First-principles data

Task: estimate the r2SCAN result for Ni5Si in Amm2.
Answer: ΔEf -0.2 eV per atom

Task: estimate the r2SCAN+rVV10 result for CsGd3CCl6 in C2/m.
Answer: ΔEf -2.3 eV per atom

Q: What does r2SCAN+rVV10 give for Y₅GeSe₅ in No. 12?
A: The ΔEf is -2.0 eV per atom.

Q: What does r2SCAN give for HgRh(SO₄)₂ in No. 2?
A: The ΔEf is -1.1 eV per atom.

Q: What does r2SCAN give for NiPd₃Zn₁₂ in No. 123?
A: The ΔEf is -0.3 eV per atom.

Task: estimate the r2SCAN+rVV10 result for CsPaSe₃ in No. 221.
Answer: ΔEf -1.6 eV per atom

Q: What does r2SCAN+rVV10 give for C₄H₅ErN₂O₇S in No. 14?
A: The ΔEf is -1.2 eV per atom.

Task: estimate the r2SCAN result for HfTiMo4 in F-43m.
Answer: ΔEf -0.1 eV per atom

Task: estimate the r2SCAN+rVV10 result for Ba₂HgSb₂ in No. 36.
Answer: ΔEf -1.0 eV per atom

Q: What does r2SCAN give for VMoCoPt in Pmmm?
A: The ΔEf is -0.2 eV per atom.

Q: What does r2SCAN+rVV10 give for (C₄H₄N₂)(C₆H₂O₄Cl₂) in No. 2?
A: The ΔEf is -0.3 eV per atom.

Task: estimate the r2SCAN result for Ca₃Pb in No. 221.
Answer: ΔEf -0.5 eV per atom

Q: What does r2SCAN give for TiCoZn₂ in No. 59?
A: The ΔEf is -0.2 eV per atom.

Q: What does r2SCAN give for La₄Ir₂Cu in No. 12?
A: The ΔEf is -0.6 eV per atom.

Task: estimate the r2SCAN+U result for Rb2PuF6 in P-3m1.
Answer: ΔEf -3.5 eV per atom

Task: estimate the r2SCAN result for CaBi₂O₄ in No. 62.
Answer: ΔEf -1.8 eV per atom

Q: What does r2SCAN+U+rVV10 give for K₂LiMnCl₆ in No. 164?
A: The ΔEf is -1.8 eV per atom.

Q: What does r2SCAN+rVV10 give for NaYZnCl₆ in No. 163?
A: The ΔEf is -2.1 eV per atom.

Task: estimate the r2SCAN result for μ-Mo₆Fe₇.
Answer: ΔEf 0.1 eV per atom

Task: estimate the r2SCAN result for Ca₂Au₂SbP in No. 156.
Answer: ΔEf -0.9 eV per atom

Task: estimate the r2SCAN+U result for CuMg6MnO8 in P4/mmm.
Answer: ΔEf -2.6 eV per atom

Q: What does r2SCAN give for Ca₂PdSn in No. 38?
A: The ΔEf is -0.7 eV per atom.

Q: What does r2SCAN give for Y₃Rh₂PtIn₃ in No. 189?
A: The ΔEf is -0.9 eV per atom.

Q: What does r2SCAN+rVV10 give for NaSn2IBr4 in C2/m?
A: The ΔEf is -1.0 eV per atom.